* α-Al2O3 (R-3c), Zn on Al's site next to a vacancy of O, charge 0, spin 1/2, about C1 symmetry, nucleus: O with 4 Al at 1.88 to 1.96 Å, 3.04 Å from the atom with the most spin: HSE06 principal ¹⁷O hyperfine value (smallest in size) -18.9 MHz, principal ¹⁷O hyperfine value (middle in size) -19.0 MHz, principal ¹⁷O hyperfine value (largest in size) -33.5 MHz, core-polarization part of the isotropic ¹⁷O hyperfine coupling 3.44 MHz
* hexagonal GeO2, Y replacing Ge complexed with F replacing O, charge -1, spin 1/2, about C1 symmetry, nucleus: O with 2 Ge at 1.73 to 1.78 Å, 1.78 Å from the atom with the most spin: HSE06 (remark: this charge is never the stable one) principal ¹⁷O hyperfine value (smallest in size) -51.5 MHz, principal ¹⁷O hyperfine value (middle in size) -52.1 MHz, principal ¹⁷O hyperfine value (largest in size) -76.6 MHz, core-polarization part of the isotropic ¹⁷O hyperfine coupling 5.33 MHz
* monoclinic ZrO2 (P21/c), N on O's site next to Nb on Zr's site, charge -1, spin 1/2, on the O site with 4 Zr at a mean 2.21 Å, about C1 symmetry, nucleus: O with 2 Zr at 2.03 to 2.07 Å and 1 Nb at 2.12 Å, 2.12 Å from the atom with the most spin: HSE06 principal ¹⁷O hyperfine value (smallest in size) -2.24 MHz, principal ¹⁷O hyperfine value (middle in size) 4.15 MHz, principal ¹⁷O hyperfine value (largest in size) 5.31 MHz, core-polarization part of the isotropic ¹⁷O hyperfine coupling 0.19 MHz
* baddeleyite-type HfO2, N replacing O complexed with Ca replacing Hf, charge +2, spin 1/2, on the O site with 3 Hf at a mean 2.08 Å, about C1 symmetry, nucleus: O with 1 N at 1.35 Å, 2 Hf at 2.17 to 2.55 Å and 1 Ca at 2.26 Å, 1.35 Å from the atom with the most spin: HSE06 principal ¹⁷O hyperfine value (smallest in size) 11.8 MHz, principal ¹⁷O hyperfine value (middle in size) 14.2 MHz, principal ¹⁷O hyperfine value (largest in size) -74.1 MHz, core-polarization part of the isotropic ¹⁷O hyperfine coupling 22.0 MHz
* alpha-quartz SiO2 (P3221), C on O's site next to interstitial Li, charge 0, spin 1/2, about C1 symmetry, nucleus: O with 2 Si at 1.61 to 1.62 Å, 2.8 Å from the atom with the most spin: HSE06 principal ¹⁷O hyperfine value (smallest in size) 1.26 MHz, principal ¹⁷O hyperfine value (middle in size) 1.31 MHz, principal ¹⁷O hyperfine value (largest in size) -13.4 MHz, core-polarization part of the isotropic ¹⁷O hyperfine coupling 3.83 MHz
* cubic Y2O3 (Ia-3), Cl replacing O, charge 0, spin 1/2, about C1 symmetry, nucleus: O with 4 Y at 2.23 to 2.29 Å, 3.87 Å from the atom with the most spin: HSE06 principal ¹⁷O hyperfine value (smallest in size) -10.8 MHz, principal ¹⁷O hyperfine value (middle in size) -11.0 MHz, principal ¹⁷O hyperfine value (largest in size) -18.6 MHz, core-polarization part of the isotropic ¹⁷O hyperfine coupling 1.65 MHz
* beta-Ga2O3 (C2/m), Be on Ga's site next to Si on Ga's site, charge +1, spin 1/2, on the Ga site with 4 O at a mean 1.84 Å and the Ga site with 4 O at a mean 1.84 Å, about Cs symmetry, nucleus: O with 1 Be at 2.04 Å and 2 Ga at 2.06 Å, with the most spin: HSE06 principal ¹⁷O hyperfine value (smallest in size) 82.1 MHz, principal ¹⁷O hyperfine value (middle in size) 83.1 MHz, principal ¹⁷O hyperfine value (largest in size) -319 MHz, core-polarization part of the isotropic ¹⁷O hyperfine coupling 115 MHz
* anatase TiO2 (I4_1/amd), vanadium replacing Ti, charge +2, spin 1/2, about C1 symmetry, nucleus: O with 3 Ti at 1.91 to 2.00 Å, 2.72 Å from the atom with the most spin, mean of 2 alike: HSE06 (remark: a lower, rearranged state exists) principal ¹⁷O hyperfine value (smallest in size) -2.24 MHz, principal ¹⁷O hyperfine value (middle in size) -2.39 MHz, principal ¹⁷O hyperfine value (largest in size) -21.1 MHz, core-polarization part of the isotropic ¹⁷O hyperfine coupling 5.19 MHz
* ZrSiO4 (I4_1/amd), P replacing Si complexed with P replacing Si, charge +1, spin 1/2, about Cs symmetry, nucleus: O with 1 Si at 1.61 Å and 2 Zr at 2.18 to 2.21 Å, 2.18 Å from the atom with the most spin: HSE06 (remark: this charge is never the stable one) principal ¹⁷O hyperfine value (smallest in size) 2.36 MHz, principal ¹⁷O hyperfine value (middle in size) 8.25 MHz, principal ¹⁷O hyperfine value (largest in size) 8.72 MHz, core-polarization part of the isotropic ¹⁷O hyperfine coupling 0.75 MHz
* ordered Hf0.5Zr0.5O2 (Pc), Y replacing Hf complexed with Ta replacing Hf, polar orthorhombic phase, Hf and Zr in alternate (001) planes, charge +1, spin 1/2, about C1 symmetry, nucleus: O with 1 Hf at 2.03 Å, 1 Zr at 2.14 Å, 1 O at 2.33 Å and 1 Y at 2.42 Å, 2.33 Å from the atom with the most spin: HSE06 (remark: a lower, rearranged state exists) principal ¹⁷O hyperfine value (smallest in size) 17.2 MHz, principal ¹⁷O hyperfine value (middle in size) 18.3 MHz, principal ¹⁷O hyperfine value (largest in size) -165 MHz, core-polarization part of the isotropic ¹⁷O hyperfine coupling 52.5 MHz
* rock-salt MgO, F replacing O complexed with F replacing O, charge +1, spin 1/2, about D2h symmetry, nucleus: O with 6 Mg at 2.09 to 2.12 Å, 3.64 Å from the atom with the most spin, mean of 8 alike: HSE06 (remark: this charge is never the stable one) principal ¹⁷O hyperfine value (smallest in size) -14.7 MHz, principal ¹⁷O hyperfine value (middle in size) -14.7 MHz, principal ¹⁷O hyperfine value (largest in size) -15.6 MHz, core-polarization part of the isotropic ¹⁷O hyperfine coupling -0.21 MHz
* A-La2O3, N replacing O complexed with N replacing O, charge +3, spin 1/2, on the O site with 4 La at a mean 2.39 Å and the O site with 4 La at a mean 2.39 Å, about Ci symmetry, nucleus: O with 4 La at 2.37 to 2.45 Å, 2.86 Å from the atom with the most spin, mean of 2 alike: HSE06 principal ¹⁷O hyperfine value (smallest in size) -1.09 MHz, principal ¹⁷O hyperfine value (middle in size) -1.27 MHz, principal ¹⁷O hyperfine value (largest in size) -6.68 MHz, core-polarization part of the isotropic ¹⁷O hyperfine coupling 1.33 MHz
* sinoite (Si2N2O), P replacing Si complexed with P replacing Si, charge -1, spin 1/2, about C1 symmetry, nucleus: O with 2 Si at 1.62 Å, 3.16 Å from the atom with the most spin: HSE06 (remark: this charge is never the stable one) principal ¹⁷O hyperfine value (smallest in size) -11.8 MHz, principal ¹⁷O hyperfine value (middle in size) -11.8 MHz, principal ¹⁷O hyperfine value (largest in size) -22.2 MHz, core-polarization part of the isotropic ¹⁷O hyperfine coupling 2.50 MHz
* zinc-blende InP (F-43m), S replacing P complexed with O replacing P, charge +1, spin 1/2, about Cs symmetry, nucleus: O with 4 In at 2.30 to 2.31 Å, part of the defect, 2.31 Å from the atom with the most spin: HSE06 (remark: this charge is never the stable one) principal ¹⁷O hyperfine value (smallest in size) -336 MHz, principal ¹⁷O hyperfine value (middle in size) -336 MHz, principal ¹⁷O hyperfine value (largest in size) -340 MHz, core-polarization part of the isotropic ¹⁷O hyperfine coupling -11.0 MHz
* InGaZnO4 (P2/m), Li on Zn's site next to W on In's site, Ga and Zn ordered in rows, charge +1, spin 1/2, on the In site with 6 O at a mean 2.19 Å, about C1 symmetry, nucleus: O with 1 W at 2.04 Å, 1 Zn at 2.05 Å and 2 In at 2.19 to 2.24 Å, 2.04 Å from the atom with the most spin: HSE06 (remark: sensitive to the k-mesh) principal ¹⁷O hyperfine value (smallest in size) 0.49 MHz, principal ¹⁷O hyperfine value (middle in size) -0.74 MHz, principal ¹⁷O hyperfine value (largest in size) -14.8 MHz, core-polarization part of the isotropic ¹⁷O hyperfine coupling 2.01 MHz
* tetragonal SrTiO3 (I4/mcm), Mo on Ti's site, charge +1, spin 1/2, about C1 symmetry, nucleus: O with 1 Mo at 1.96 Å, 1 Ti at 1.99 Å and 2 Sr at 2.70 to 2.72 Å, 1.96 Å from the atom with the most spin: HSE06 (remark: some of the distortion may be the host's own) principal ¹⁷O hyperfine value (smallest in size) 7.01 MHz, principal ¹⁷O hyperfine value (middle in size) 8.79 MHz, principal ¹⁷O hyperfine value (largest in size) -17.9 MHz, core-polarization part of the isotropic ¹⁷O hyperfine coupling 5.66 MHz
* bixbyite In2O3 (Ia-3), Rh replacing In, charge +2, spin 1, on the In site with 6 O at a mean 2.18 Å, about Ci symmetry, nucleus: O with 1 Rh at 2.02 Å and 3 In at 2.22 to 2.28 Å, 2.02 Å from the atom with the most spin, mean of 2 alike: HSE06 principal ¹⁷O hyperfine value (smallest in size) 0.88 MHz, principal ¹⁷O hyperfine value (middle in size) 3.25 MHz, principal ¹⁷O hyperfine value (largest in size) -4.81 MHz, core-polarization part of the isotropic ¹⁷O hyperfine coupling 0.08 MHz
* HfSiO4 (I4_1/amd), Co replacing Hf, charge -2, spin 3/2, about Cs symmetry, nucleus: O with 1 Si at 1.61 Å, 1 Co at 2.15 Å and 1 Hf at 2.16 Å, 2.15 Å from the atom with the most spin, mean of 2 alike: HSE06 principal ¹⁷O hyperfine value (smallest in size) -10.7 MHz, principal ¹⁷O hyperfine value (middle in size) -11.1 MHz, principal ¹⁷O hyperfine value (largest in size) -16.4 MHz, core-polarization part of the isotropic ¹⁷O hyperfine coupling 0.75 MHz